Relaxed structures from a DFT study of these cases:
- HfCl4 adsorbed on a full inhibitor layer of aniline (bound by aniline → C6H6N* + H*; 1.7 per nm²) on bare amorphous HfO2
- the reaction [C6H7N]* + HfCl4 → [C6H7N]·HfCl4* at a full inhibitor layer of aniline (bound by aniline → C6H6N* + H*; 1.7 per nm²) on bare amorphous HfO2
- HfCl4 adsorbed on a full inhibitor layer of aniline (bound by aniline → C6H6N* + H*; 1.7 per nm²), less one molecule per cell, on bare amorphous HfO2
- the reaction [C6H5N]H* + HfCl4 → [C6H5N]HfCl3* + HCl at a full inhibitor layer of aniline (bound by aniline → C6H6N* + H*; 1.7 per nm²), less one molecule per cell, on bare amorphous HfO2

They can include metastable forms and reference structures, such as a clean host or a free molecule. Learned potentials proposed many of the starting structures, and made any amorphous part.

A slab (C6Cl4H13Hf29NO59), relaxed in r2SCAN+rVV10 with the first 49 atoms held:
112
Lattice="11.0452 0 0 -0.3012 10.8186 0 0 0 27.5" pbc="T T F"
H 3.936 6.808 6
O 4.147 7.473 6.655
H 0.503 1.544 7.021
H 2.618 3.776 7.005
O 1.034 0.885 7.479
O 1.971 3.436 7.627
H 6.892 8.544 7.691
O 1.544 9.102 7.869
O 9.528 8.735 8.066
Hf 3.057 7.979 8.209
H 4.377 10.627 8.22
O 2.018 6.307 8.3
O 4.565 9.685 8.312
O 6.901 8.257 8.61
Hf -0.088 9.996 8.559
O 10.165 4.413 8.75
Hf 2.333 1.742 8.914
O 4.261 1.958 8.916
Hf 1.026 4.792 8.981
H 6.879 6.044 8.958
O 9.872 0.572 9.287
O 6.962 5.309 9.578
O 7.571 2.533 9.751
Hf 8.725 8.243 9.782
O 1.72 0.124 9.932
Hf 5.617 9.168 10.042
O 1.548 3.061 10.13
Hf 8.717 4.309 10.109
O 3.958 7.954 10.117
Hf 5.618 2.347 10.356
O 9.403 6.454 10.389
O 10.53 9.066 10.431
O 5.564 0.263 10.567
Hf 8.797 1.012 10.78
O 7.66 9.826 10.836
O 0.983 5.385 10.872
O 5.046 4.194 10.951
O 6.887 7.56 10.973
O 9.74 2.813 11.215
Hf 6.206 5.764 11.69
O 1.466 8.172 11.661
Hf 0.733 10.249 11.7
Hf -0.152 6.857 11.828
Hf 0.517 3.438 11.92
O 7.726 4.499 11.956
O 4.279 2.079 12.061
O 6.846 1.814 12.203
Hf 3.387 7.977 12.179
O 5.192 9.052 12.168
O 9.918 0.152 12.289
O 4.158 6.137 12.275
O 0.961 1.467 12.357
O 10.316 5.052 12.617
O 2.825 10.216 12.565
Hf 5.139 0.299 12.66
Hf 3.952 3.973 12.745
Hf 7.391 8.723 12.746
O 9.417 8.057 12.864
O 2.009 4.059 13.145
O 6.775 6.9 13.417
Hf 7.461 3.124 13.629
O 5.768 4.432 13.578
O 6.668 10.429 13.609
O 0.475 9.866 13.71
O 0.523 6.848 13.926
Hf 10.711 1.01 14.001
O 10.941 3.084 14.198
O 3.082 8.166 14.236
O 8.711 1.631 14.394
O 4.469 0.33 14.577
Hf 10.402 5.116 14.594
O 3.771 2.94 14.672
O 8.39 4.726 14.669
Hf 2.313 10.091 14.736
Hf 10.31 8.54 14.806
O 1.523 1.123 15.031
O 3.612 5.537 14.983
O 7.95 8.668 14.962
Hf 1.855 3.128 15.116
O 6.293 2.623 15.247
Hf 7.645 6.583 15.188
Hf 7.665 10.768 15.292
Hf 2.088 6.767 15.388
O 9.701 10.419 15.411
Hf 5.136 4.458 15.611
O 1.056 4.981 15.653
O 9.643 6.767 15.669
O 1.096 8.587 15.86
Hf 4.983 1.324 16.283
O 6.3 5.883 16.344
O 6.583 0.269 16.631
O 3.105 10.653 16.645
O 4.528 3.275 17.112
H 2.09 1.88 17.419
N 1.787 2.858 17.374
H 0.269 0.669 17.538
H 2.773 10.402 17.512
C 10.758 1.587 17.697
C 0.383 2.813 17.659
C 10.691 3.983 17.893
H 0.16 4.933 17.939
Cl 2.765 6.151 17.879
C 9.392 1.532 17.955
H 8.904 0.566 18.057
C 8.659 2.695 18.149
C 9.321 3.919 18.122
H 8.77 4.831 18.325
H 7.597 2.651 18.363
Hf 3.437 3.686 18.782
Cl 4.294 1.324 19.059
Cl 5.207 4.783 19.876
Cl 1.886 3.492 20.537

A slab (C6Cl4H13Hf29NO59), relaxed in r2SCAN+rVV10 with the first 49 atoms held:
112
Lattice="11.0452 0 0 -0.3012 10.8186 0 0 0 27.5" pbc="T T F"
H 3.936 6.808 6
O 4.147 7.473 6.655
H 0.503 1.544 7.021
H 2.618 3.776 7.005
O 1.034 0.885 7.479
O 1.971 3.436 7.627
H 6.892 8.544 7.691
O 1.544 9.102 7.869
O 9.528 8.735 8.066
Hf 3.057 7.979 8.209
H 4.377 10.627 8.22
O 2.018 6.307 8.3
O 4.565 9.685 8.312
O 6.901 8.257 8.61
Hf -0.088 9.996 8.559
O 10.165 4.413 8.75
Hf 2.333 1.742 8.914
O 4.261 1.958 8.916
Hf 1.026 4.792 8.981
H 6.879 6.044 8.958
O 9.872 0.572 9.287
O 6.962 5.309 9.578
O 7.571 2.533 9.751
Hf 8.725 8.243 9.782
O 1.72 0.124 9.932
Hf 5.617 9.168 10.042
O 1.548 3.061 10.13
Hf 8.717 4.309 10.109
O 3.958 7.954 10.117
Hf 5.618 2.347 10.356
O 9.403 6.454 10.389
O 10.53 9.066 10.431
O 5.564 0.263 10.567
Hf 8.797 1.012 10.78
O 7.66 9.826 10.836
O 0.983 5.385 10.872
O 5.046 4.194 10.951
O 6.887 7.56 10.973
O 9.74 2.813 11.215
Hf 6.206 5.764 11.69
O 1.466 8.172 11.661
Hf 0.733 10.249 11.7
Hf -0.152 6.857 11.828
Hf 0.517 3.438 11.92
O 7.726 4.499 11.956
O 4.279 2.079 12.061
O 6.846 1.814 12.203
Hf 3.387 7.977 12.179
O 5.192 9.052 12.168
O 9.919 0.151 12.288
O 4.158 6.137 12.275
O 0.96 1.467 12.356
O 10.316 5.052 12.617
O 2.826 10.216 12.564
Hf 5.139 0.298 12.66
Hf 3.952 3.973 12.745
Hf 7.39 8.724 12.746
O 9.417 8.057 12.864
O 2.009 4.059 13.145
O 6.775 6.901 13.417
Hf 7.461 3.124 13.629
O 5.767 4.433 13.578
O 6.668 10.43 13.608
O 0.475 9.866 13.71
O 0.523 6.848 13.926
Hf 10.711 1.01 14.001
O 10.941 3.084 14.198
O 3.082 8.166 14.235
O 8.712 1.632 14.394
O 4.469 0.331 14.577
Hf 10.402 5.116 14.594
O 3.772 2.94 14.672
O 8.39 4.726 14.669
Hf 2.313 10.091 14.737
Hf 10.31 8.54 14.805
O 1.523 1.123 15.031
O 3.612 5.538 14.983
O 7.95 8.668 14.961
Hf 1.855 3.129 15.117
O 6.293 2.624 15.248
Hf 7.645 6.583 15.188
Hf 7.665 10.769 15.292
Hf 2.087 6.767 15.387
O 9.701 10.419 15.41
Hf 5.136 4.459 15.61
O 1.056 4.982 15.652
O 9.643 6.768 15.669
O 1.096 8.586 15.86
Hf 4.982 1.326 16.282
O 6.301 5.884 16.344
O 6.582 0.27 16.629
O 3.105 10.652 16.644
O 4.527 3.277 17.112
H 2.09 1.88 17.422
N 1.786 2.858 17.375
H 0.268 0.668 17.543
H 2.773 10.402 17.512
C 10.756 1.587 17.696
C 0.382 2.813 17.656
C 9.389 1.532 17.945
C 10.689 3.984 17.89
H 0.159 4.933 17.938
Cl 2.766 6.148 17.881
H 8.901 0.567 18.047
C 8.655 2.696 18.133
C 9.318 3.92 18.11
H 7.592 2.653 18.341
H 8.767 4.832 18.311
Hf 3.438 3.688 18.781
Cl 4.299 1.324 19.054
Cl 5.208 4.781 19.879
Cl 1.889 3.485 20.538

A slab (C6Cl3H12Hf29NO59), relaxed in r2SCAN+rVV10 with the first 49 atoms held:
110
Lattice="11.0452 0 0 -0.3012 10.8186 0 0 0 27.5" pbc="T T F"
H 3.936 6.808 6
O 4.147 7.473 6.655
H 0.503 1.544 7.021
H 2.618 3.776 7.005
O 1.034 0.885 7.479
O 1.971 3.436 7.627
H 6.892 8.544 7.691
O 1.544 9.102 7.869
O 9.528 8.735 8.066
Hf 3.057 7.979 8.209
H 4.377 10.627 8.22
O 2.018 6.307 8.3
O 4.565 9.685 8.312
O 6.901 8.257 8.61
Hf -0.088 9.996 8.559
O 10.165 4.413 8.75
Hf 2.333 1.742 8.914
O 4.261 1.958 8.916
Hf 1.026 4.792 8.981
H 6.879 6.044 8.958
O 9.872 0.572 9.287
O 6.962 5.309 9.578
O 7.571 2.533 9.751
Hf 8.725 8.243 9.782
O 1.72 0.124 9.932
Hf 5.617 9.168 10.042
O 1.548 3.061 10.13
Hf 8.717 4.309 10.109
O 3.958 7.954 10.117
Hf 5.618 2.347 10.356
O 9.403 6.454 10.389
O 10.53 9.066 10.431
O 5.564 0.263 10.567
Hf 8.797 1.012 10.78
O 7.66 9.826 10.836
O 0.983 5.385 10.872
O 5.046 4.194 10.951
O 6.887 7.56 10.973
O 9.74 2.813 11.215
Hf 6.206 5.764 11.69
O 1.466 8.172 11.661
Hf 0.733 10.249 11.7
Hf -0.152 6.857 11.828
Hf 0.517 3.438 11.92
O 7.726 4.499 11.956
O 4.279 2.079 12.061
O 6.846 1.814 12.203
Hf 3.387 7.977 12.179
O 5.192 9.052 12.168
O 9.904 0.143 12.291
O 0.945 1.461 12.35
O 4.15 6.129 12.269
O 10.319 5.047 12.613
O 2.826 10.216 12.558
Hf 5.144 0.298 12.656
Hf 7.391 8.726 12.742
Hf 3.954 3.976 12.757
O 9.412 8.046 12.869
O 2.017 4.007 13.167
O 6.767 6.902 13.414
Hf 7.463 3.123 13.633
O 5.767 4.43 13.58
O 6.669 10.429 13.606
O 0.473 9.855 13.704
O 0.53 6.846 13.912
Hf 10.702 1.004 13.996
O 10.928 3.079 14.216
O 3.089 8.167 14.228
O 8.704 1.628 14.401
O 4.472 0.344 14.563
Hf 10.405 5.114 14.589
O 8.391 4.729 14.669
Hf 2.319 10.096 14.726
O 3.771 2.928 14.799
Hf 10.316 8.539 14.804
O 3.62 5.533 14.934
O 1.51 1.099 15.018
O 7.943 8.668 14.962
O 6.296 2.645 15.249
Hf 1.831 3.096 15.175
Hf 7.654 6.593 15.176
Hf 7.656 10.766 15.292
Hf 2.095 6.764 15.364
O 9.696 10.412 15.403
Hf 5.148 4.487 15.614
O 1.051 5.005 15.654
O 9.647 6.767 15.668
O 1.098 8.568 15.858
Hf 4.955 1.35 16.272
O 6.31 5.918 16.349
O 6.554 0.285 16.609
O 3.128 10.618 16.612
O 4.696 3.366 17.224
N 1.731 2.944 17.355
H 0.418 0.632 17.52
H 2.704 10.496 17.466
C 0.354 2.775 17.627
C 10.829 1.495 17.679
C 10.556 3.885 17.846
C 9.473 1.337 17.948
H -0.052 4.875 17.861
Cl 2.949 6.095 17.863
H 9.067 0.334 18.055
C 8.645 2.437 18.132
C 9.198 3.713 18.081
H 7.591 2.298 18.339
H 8.571 4.581 18.254
Hf 3.186 3.527 18.505
Cl 4.232 1.28 19.003
Cl 2.677 3.996 20.757
